Task: estimate the RPBE on r2SCAN geometries result for vacancy-assisted Re migration in molybdenum phosphide (MoP) (space group P-6m2) (on the Mo sublattice, in a pair with one Mo vacancy) (remark: not checked against measurements).
Answer: binding energy of the solute–vacancy pair (positive values mean binding) 0.11 eV